First-principles data

Crystal; Symmetry; Case; Method; Remark; Result; experiment
RuNb₄; R3̄m; -; r2SCAN meta-GGA; -; "DOS within ~0.4 eV of EF 0.651 states/eV per atom; maximum zone-centre phonon frequency ω_max of the modelled cell 243.2 cm⁻¹"; -
Ta₃ZnB₈; P6/mmm; in the unit cell of MgTa₃B₈; r²SCAN-L; -; DOS within ~0.4 eV of EF 0.238 states/eV per atom; -
vanadium monoselenide; Pnma; -; r2SCAN meta-GGA; -; DOS within ~0.4 eV of EF 0.760 states/eV per atom; -
Ca3YLu2Co6; Cmmm; -; vdW-DF-cx; -; DOS within ~0.4 eV of EF 1.540 states/eV per atom; -
PtMn; P4/mmm; -0.8% uniaxial strain along [001]; LDA (VWN); doubtful: the run may have ended in a false, metastable or unconverged electronic or spin state; "DOS within ~0.4 eV of EF 0.625 states/eV per atom; largest on-site spin moment 3.566 Bohr magnetons"; unstrained PtMn (P4/mmm): ordered moment 4.3 μB (for Mn, atomically ordered)
FeCoSn4; I422; -; WC; -; "DOS within ~0.4 eV of EF 0.771 states/eV per atom; spin polarization near the Fermi level -30.35 %; largest on-site spin moment 1.203 Bohr magnetons"; -
Mo₂ReNbSe₈; Pmm2; -; HSE06 hybrid DFT; -; DOS within ~0.4 eV of EF 0.283 states/eV per atom; -
Sn₂Ru; I4/mcm; -; DFT-LDA; -; DOS within ~0.4 eV of EF 0.694 states/eV per atom; -